First-principles data

SrAg2SnSe2S2 (C2), holes; r2SCAN with spin–orbit coupling (remark: The undoped crystal's own electrons and holes change the coefficient by 10 μV/K or more up to 10¹⁸ per cm³ at 600 K and up to 10¹⁹ at 900 K, and the second set's often at heavier doping and lower temperature too. Those values hang on the gap, and on giving electrons and holes the same relaxation time. r2SCAN usually makes a gap too narrow. HSE06 gives these bands a gap of 0.83 eV); Seebeck coefficient at 600 K (doping 1e+18 per cm³) 287 μV/K; Seebeck coefficient at 600 K (doping 1e+19 per cm³) 282 μV/K; Seebeck coefficient at 600 K (doping 1e+20 per cm³) 116 μV/K
Ga3AlP4 (I-42m); DFT-r2SCAN; specific heat at 300 K 0.478 J/(g K)
Hf$_3$C$_2$N (P$\bar{3}$m1, no. 164); PBEsol with spin–orbit coupling; plasma energy (a) 5.9 eV; plasma energy (c) 4.4 eV
GeO (P2$_1$2$_1$2$_1$, no. 19); DFT-r2SCAN; elastic constant (C44) 30.8 GPa; elastic constant (C55) 8.2 GPa; elastic constant (C66) 24.6 GPa